Computed values

Si in P63/mmc, Al on Si's site at the I3 (T2) stacking fault on (0001), charge -1 by HSE06 on r²SCAN geometries (VASP) (remark: not checked against measurements) -> segregation energy (on the site nearest the fault plane, negative if bound) 0.022 eV, segregation energy (on the lowest site near the fault, negative if bound) 0.022 eV